Calculated properties

PBE0-D3(BJ) gives gaseous Se(CF3)Cl a Se-C bond length (central atom to ligand) of 1.968 Å, a Se-Cl bond length (central atom to ligand) of 2.144 Å, an intrinsic atomic orbital charge on the central Se of 0.27 e and a q_Bader(Se), central atom of 0.49 e.
ωB97X-D3(BJ) predicts that gaseous Se(iPr)2⁺ (doublet, cation of: diisopropylselenium) has a central atom–ligand distance d(Se–C) of 1.945 Å and a C–Se–C interatomic angle of 104 degrees.